The reaction O-[C2H6ClSi]* + HfCl4 → O-HfCl3* + [C2H6ClSi]Cl at a full inhibitor layer of dichlorodimethylsilane (bound by SiMe2Cl2 + H* → SiC2H6Cl* + HCl; 2.8 per nm²), less one molecule per cell, on amorphous SiO2 with 4.1 OH per nm² (1.45 nm² cell, gas at 10 Pa) was studied in transition-state theory on HSE06-D3(BJ)//r²SCAN+rVV10 (remark: not checked against measurements; one patch of a glass that a learned potential made; the slab has a lower form; with estimated vibrations), where its log10 of the net rate per site in s⁻¹, ignoring competing reactions (150 °C) equals -15.7, its log10 of the net rate per site in s⁻¹, ignoring competing reactions (250 °C) equals -12.8 and its log10 of the net rate per site in s⁻¹, ignoring competing reactions (350 °C) equals -10.9.